DFT results

Crystal, Case, Method, Remark, Result
pristine TiN(100), "inhibitor layer of pinacolborane (bound by HBpin → HBpin*), A = 1.78 nm² per cell", rev-vdW-DF2//r2SCAN+rVV10, r2SCAN+rVV10 missed its lab check on layers' densities and losses; its electronic state is in doubt, "areal density at saturation (limit: no sites left, or further molecules bound more than 0.5 eV less strongly than the first) 2.2 molecules per nm²"
amorphous HfO2 with 6.7 OH per nm², "inhibitor layer of hexafluoroacetylacetone (enol) (bound by Hhfac + OH* → C5HO2F6* + H2O), 1.19 nm² cell", optB88-vdW//r2SCAN+rVV10, r2SCAN+rVV10 missed its lab check on layers' densities and losses; one patch of a glass that a learned potential made, "areal density at saturation (limit: no sites left, or further molecules bound more than 0.8 eV less strongly than the first) 2.5 molecules per nm²"